InGa₃As₃N (space group Pm), uniaxially strained by +3.6% along [001], zero transverse strain
functional: DFT-r2SCAN
energy relative to the unstrained cell: 12.02 meV/atom
uniaxial stress, positive in tension: 5.024 GPa